DFT results

r2SCAN run on tetragonal FeRu4Ga3 (P4/mmm) finished: nearest neighbours (Fe–Ru) = 2.57 Å, nearest neighbours (Ru–Ga) = 2.58 Å
r2SCAN+rVV10 run on orthorhombic BeB2H6 (Ibam) finished: nearest neighbours (B–H) = 1.20 Å, nearest neighbours (Be–H) = 1.66 Å
r2SCAN run on rhombohedral CaPdO3 (R-3) finished: nearest neighbours (Pd–O) = 2.01 Å, nearest neighbours (Ca–O) = 2.22 Å
r2SCAN+U run on triclinic FeV3O8 (P-1) finished: nearest neighbours (V–O) = 1.66 Å, nearest neighbours (Fe–O) = 1.93 Å
r2SCAN run on orthorhombic Pa3PuN7 (Cmcm) finished: nearest neighbours (Pu–N) = 2.14 Å, nearest neighbours (Pa–N) = 2.24 Å
r2SCAN run on hexagonal Ba6EuCl2F12 (P-6) finished: nearest neighbours (Eu–F) = 2.40 Å, nearest neighbours (Ba–F) = 2.59 Å, nearest neighbours (Ba–Cl) = 3.31 Å
r2SCAN+rVV10 run on C8H8N2S (P-1) finished: nearest neighbours (C–H) = 1.08 Å, nearest neighbours (C–N) = 1.31 Å, nearest neighbours (C–S) = 1.69 Å
r2SCAN run on Sr9Pb3N2 (P-3m1) finished: nearest neighbours (Sr–N) = 2.48 Å, nearest neighbours (Sr–Pb) = 3.72 Å
r2SCAN run on Zr3CoGa3 (C2/m) finished: nearest neighbours (Co–Ga) = 2.35 Å, nearest neighbours (Ga–Ga) = 2.51 Å, nearest neighbours (Zr–Co) = 2.76 Å, nearest neighbours (Zr–Ga) = 2.78 Å
r2SCAN run on SrBi2PtO6 (R3) finished: nearest neighbours (Pt–O) = 1.98 Å, nearest neighbours (Sr–O) = 2.35 Å, nearest neighbours (Bi–O) = 2.36 Å
r2SCAN run on tetragonal Y2Ni3PtGe4 (P-4m2) finished: nearest neighbours (Ni–Ge) = 2.31 Å, nearest neighbours (Pt–Ge) = 2.49 Å, nearest neighbours (Y–Ge) = 3.08 Å
r2SCAN run on Sc5MgRh4 (P4/mmm) finished: nearest neighbours (Sc–Rh) = 2.75 Å, nearest neighbours (Sc–Mg) = 3.19 Å
r2SCAN+rVV10 run on monoclinic Na2ZrTeSe2 (C2/m) finished: nearest neighbours (Zr–Se) = 2.66 Å, nearest neighbours (Na–Se) = 2.91 Å, nearest neighbours (Na–Te) = 2.93 Å
r2SCAN+U run on Nb3W(PO4)6 (R3) finished: nearest neighbours (P–O) = 1.49 Å, nearest neighbours (Nb–O) = 1.94 Å, nearest neighbours (W–O) = 2.09 Å
r2SCAN+rVV10 run on monoclinic K2NaNpCl6 (P2_1/c) finished: nearest neighbours (Np–Cl) = 2.73 Å, nearest neighbours (Na–Cl) = 2.74 Å, nearest neighbours (K–Cl) = 3.10 Å
r2SCAN run on rhombohedral Ba2PtInO6 (R-3m) finished: nearest neighbours (Pt–O) = 1.96 Å, nearest neighbours (In–O) = 2.08 Å, nearest neighbours (Ba–O) = 2.90 Å
r2SCAN run on tetragonal BaYIn (P4/nmm) finished: nearest neighbours (Y–In) = 3.21 Å, nearest neighbours (Ba–In) = 3.72 Å
r2SCAN run on Rb2Cd2TeO6 (C2/m) finished: nearest neighbours (Te–O) = 1.96 Å, nearest neighbours (Cd–O) = 2.32 Å, nearest neighbours (Rb–O) = 2.82 Å
r2SCAN run on cubic Ti3RhN (Pm-3m) finished: nearest neighbours (Ti–N) = 2.04 Å, nearest neighbours (Ti–Rh) = 2.88 Å
r2SCAN run on tetragonal La2NiAl7 (I4_1md) finished: nearest neighbours (Ni–Al) = 2.36 Å, nearest neighbours (Al–Al) = 2.57 Å, nearest neighbours (La–Al) = 3.19 Å
r2SCAN+rVV10 run on cubic Fr2PaBr6 (Fm-3m) finished: nearest neighbours (Pa–Br) = 2.80 Å, nearest neighbours (Fr–Br) = 3.94 Å
r2SCAN run on orthorhombic MgIr2B2 (Fddd) finished: nearest neighbours (Ir–B) = 2.05 Å, nearest neighbours (Mg–Ir) = 2.97 Å
r2SCAN+rVV10 run on triclinic C12H18Cl2N2PdS (P-1) finished: nearest neighbours (H–C) = 1.08 Å, nearest neighbours (N–C) = 1.32 Å, nearest neighbours (C–S) = 1.81 Å, nearest neighbours (N–Pd) = 2.11 Å, nearest neighbours (Pd–Cl) = 2.31 Å
r2SCAN run on trigonal Y6CdSi2S14 (P3) finished: nearest neighbours (Si–S) = 2.09 Å, nearest neighbours (Cd–S) = 2.63 Å, nearest neighbours (Y–S) = 2.78 Å
r2SCAN run on CaB2S4 (Pbcn) finished: nearest neighbours (B–S) = 1.78 Å, nearest neighbours (Ca–S) = 2.83 Å
r2SCAN+U run on Ba2Co(SeO3)2Cl2 (Pnnm) finished: nearest neighbours (Se–O) = 1.68 Å, nearest neighbours (Co–O) = 2.08 Å, nearest neighbours (Co–Cl) = 2.54 Å, nearest neighbours (Ba–O) = 2.72 Å
r2SCAN+rVV10 run on Li2TeO3 (C2/c) finished: nearest neighbours (Te–O) = 1.86 Å, nearest neighbours (Li–O) = 1.92 Å
r2SCAN+rVV10 run on monoclinic Er2NCl3 (C2/m) finished: nearest neighbours (Er–N) = 2.20 Å, nearest neighbours (Er–Cl) = 2.70 Å
r2SCAN run on monoclinic La2Al2Ge2C (C2/m) finished: nearest neighbours (Al–C) = 1.95 Å, nearest neighbours (Al–Ge) = 2.52 Å, nearest neighbours (La–C) = 2.72 Å
r2SCAN run on monoclinic ordered Cs2Mg0.5Cd0.5Pb (C2/m) finished: nearest neighbours (Mg–Pb) = 2.83 Å, nearest neighbours (Cd–Pb) = 2.85 Å, nearest neighbours (Cs–Cs) = 4.11 Å
r2SCAN run on SrCaCu2O4 (Amm2) finished: nearest neighbours (Cu–O) = 1.87 Å, nearest neighbours (Ca–O) = 2.38 Å, nearest neighbours (Sr–O) = 2.40 Å
r2SCAN run on Rh2SnSb (Pmn21) finished: nearest neighbours (Rh–Sb) = 2.60 Å, nearest neighbours (Rh–Sn) = 2.63 Å